Calculated properties

Mn₃Ni₂ (001) surface [#123], 7.6 Å film; HSE; density of states within about 0.2 eV of the Fermi level: 0.390 states/eV per atom; spin polarisation near the Fermi level: -38.20 %; largest spin moment on one atom: 4.009 μB
Zr₃CuAl₃Ge₂ [#189]; r²SCAN; lattice constant a: 6.802 Å; lattice constant c: 3.826 Å
IrRhZnSi [#216], neutral zinc antisite on the silicon site, 64-atom cell; GGA-PBEsol; density of states within about 0.4 eV of the Fermi level: 0.405 states/eV per atom
BaVSnF₆ [#1], neutral interstitial tin, 27-atom cell, from the pure elements; r²SCAN (remark: doubtful: it includes the strain energy of another functional's geometry); formation energy: 3.91 eV
Al6PAs4Sb [Pm], neutral Al vacancy (next to 3 As and 1 Sb), 24-atom cell; HSE (remark: doubtful); calculated widest gap near the Fermi level: 0.754 eV; net spin moment of the cell: 1 μB; largest spin moment on one atom: 0.237 μB
Ni₃GaTe₂ [#194], 2D sheet, 1 layer; HSE06+D3(BJ) (remark: doubtful: it includes the strain energy of another functional's geometry); formation energy: -0.23 eV per atom
AgCu2PSe4 [I-42m]; MS0 (remark: doubtful: it includes the strain energy of another functional's geometry); formation energy: -0.11 eV per atom
Ag4Al [I4/m], (101) surface, 10.2 Å film; HSE (remark: doubtful); density of states within about 0.2 eV of the Fermi level: 0.286 states/eV per atom
YIrSi3 [I4mm], (100) surface, 8.3 Å film; BLYP; density of states within about 0.2 eV of the Fermi level: 0.409 states/eV per atom
Ti₆GaN, slab model of the (11-20) surface, about 12 Å thick (on the ordered crystal's own axes), with Sn for the outermost Ti; GGA-PBEsol; density of states within about 0.2 eV of the Fermi level: 0.962 states/eV per atom; spin polarisation near the Fermi level: 4.37 %; largest spin moment on one atom: 0.399 μB
SrCa₁₁ [#123], neutral calcium vacancy (site 2 of 5), 24-atom cell, Sr-rich; r²SCAN; formation energy: 1.31 eV
MgNi2SbO6 [R3]; HISS; largest spin moment on one atom: 1.611 μB
MgZnSiO₄ [#10]; GGA-PBEsol; mean electron effective mass: 0.34 electron masses
PdTe5 [P2/m], (100) surface, 5.1 Å film; GGA-PBEsol; surface energy: 0.34 J/m²
NiV₂Se₄ [#12]; SevenNet-l3i5 (machine-learned potential); formation energy: -0.60 eV per atom
CoPt₂Pd (11-20) surface [#166], 6.8 Å film; HSE12; calculated band gap: 0.00 eV
RhPt2Zn [I4/mmm], (100) surface, 7.7 Å film; optPBE-vdW; density of states within about 0.2 eV of the Fermi level: 1.044 states/eV per atom; largest spin moment on one atom: 0.000 μB
Hf₃Se₂, neutral hafnium vacancy (10-fold site) in a sheet, 20-atom cell, Hf-rich; LDA (remark: doubtful: it includes the strain energy of another functional's geometry); formation energy: 3.62 eV
Y₂GeAs (001) surface [#63], 7.9 Å film; LDA (remark: doubtful: it includes the strain energy of another functional's geometry); surface energy: 1.42 J/m²
Sc₇Rh₂Se₂ [#44]; GGA-PBEsol; bulk modulus: 92 GPa
ZrCoZn [#189]; HSE (remark: doubtful: it relaxed to a cell whose proportions differ from the given one's by over 8%); formation energy: -0.10 eV per atom
Hf₅Ta₂C₇ [#2]; r2SCAN+D3(BJ)-ATM; density of states within about 0.4 eV of the Fermi level: 0.189 states/eV per atom
NiPtO3 [R-3], (11-20) surface, 7.7 Å film; GGA-PBEsol (remark: not the ground state); surface energy: 1.36 J/m²
Ru₃Pt₂Ni (11-20) surface [#156], 4.1 Å film; GGA-PBEsol; mean distance to the nearest neighbour: 2.436 Å; distance between the film's outermost nuclei: 2.689 Å; shortest distance between two atoms: 2.281 Å
FeAl₂Cd₄ [#12]; GGA-PBEsol; density of states within about 0.4 eV of the Fermi level: 0.499 states/eV per atom; spin polarisation near the Fermi level: -30.63 %; largest spin moment on one atom: 1.203 μB; energy of mixing from FeAl6 and FeCd6 in the Cmcm structure: 70.23 meV/atom
Ca₂AuO₂Br (11-20) surface [#166], 3.8 Å film; HSE; calculated band gap: 3.63 eV
Ir₂Co₂NiAl₅ (110) surface [#10], 10.6 Å film; r²SCAN; work function: 4.43 eV
MgZnTe2 [I-42d], (110) surface, 6.7 Å film; r2SCAN+rVV10; surface energy: 0.46 J/m²
Si5C3 [I-42m], neutral C-on-Si antisite (4-fold site), 32-atom cell, C-rich; GGA-PBEsol; formation energy: -1.28 eV
RaZnPF [#129]; GGA-PBEsol; calculated smallest direct gap: 0.238 eV
Ir4Co [R-3m]; GGA-PBEsol; density of states within about 0.2 eV of the Fermi level: 1.003 states/eV per atom; spin polarisation near the Fermi level: -10.98 %; shear modulus (Hill average): 219.0 GPa; Young's modulus (Hill average): 543.4 GPa; elastic constant C11: 692.5 GPa; elastic constant C12: 210.2 GPa
HgGa₄As₄S [#160]; AM05; calculated smallest direct gap: 0.334 eV